* splitting of HCOOH* into co-products HCO* and OH* on the (10-11) face of ruthenium: rev-vdW-DF2 (remark: this method missed its lab check) energy barrier for the surface reaction from the adsorbed initial state 0.24 eV, energy of the activated complex relative to the reactant in the gas phase -0.84 eV
* splitting of surface-bound Al(CH3) into one aluminum adatom and adsorbed CH3 on the (111) face of molybdenum: r²SCAN+rVV10//rev-vdW-DF2 (remark: the same calculation in rev-vdW-DF2 missed its lab check) energy barrier for the surface reaction from the adsorbed initial state 0.33 eV